Computed values

DFT (LDA) gives Sn2PtSe6 in #162 a CBM effective mass of 0.43 m0.
DFT-HSE06 gives Te_Se (site 2 of 5) in Zr2Sn2S3Se5 in #156 (1/20 substitution) a calculated largest spacing between adjacent energy levels near the Fermi level of 0.631 eV and a calculated gap between the highest occupied and lowest unoccupied levels of 0.631 eV.